Within r2SCAN-L, TaMoAuAl5 (space group Pmm2) is found to have a volume of 15.6 Å³ per atom.